Simulation summary

Task: estimate the PBEsol result for CaCdSe2 (P4/mmm).
Answer: bulk modulus B0 60 GPa

Q: What does HSE06 give for Ga5LaNi (P4/mmm)?
A: The bulk modulus B0 is 79 GPa.

Q: What does BEEF-vdW give for HfZrMoAu (F-43m)?
A: The bulk modulus B0 is 150 GPa.

Q: What does PET-OMAD-S (machine-learned potential) give for ordered Ga0.25Al0.75As0.25Sb0.75 (P3m1)?
A: The bulk modulus B0 is 53 GPa.